optB86b-vdW on r2SCAN geometries gives Ir in solid solution in HfB2 (space group P6/mmm, no. 191) (element-rich limits at μ_i = μ_i(pure element) or where a vacancy formation energy reaches zero, other compounds neglected) (remark: the same calculation in r2SCAN missed its lab check; may not be converged with the cell's size; this route is in doubt) an equilibrium activation energy of diffusion by Hf vacancies, from its most stable site (Hf-rich) of 11.33 eV and an equilibrium activation energy of diffusion by Hf vacancies, from its most stable site (B-rich) of 6.02 eV.